{"formula": "amorphous HfO2 surface bearing 6.7 OH groups per nm²", "case": "full inhibitor layer of p-toluidine (bound by toluidine + OH* → C7H8N* + H2O), grafting density 4.2 molecules/nm², 1.19 nm² simulation cell", "xc": "r²SCAN+rVV10", "remark": "one patch of a glass that a learned potential made; the full layer is unfavourable at 200 °C and 100 Pa", "slab E_HOMO (vacuum level = 0) [eV]": -4.25, "conduction-band edge of the slab with respect to the vacuum level [eV]": -1.49}